Calculated properties

freestanding (010)-oriented Hf₀.₅Zr₀.₅O₂ thin film 6 cation layers thick, cut from the ferroelectric orthorhombic Pca2_1 phase, [001] polar axis, Hf and Zr on alternating atomic planes, H₂O adsorbed on both surfaces at 2 per 27 Å² each | one-shot HSE06 on r2SCAN+rVV10 orbitals and geometries (remark: not checked against measurements) | energy above the monoclinic bulk (space group P21/c), with H₂O referenced to the free molecule at 0 K: 59.8 meV per cation | bulk energy of the parent phase with respect to monoclinic P21/c bulk: 66.1 meV per cation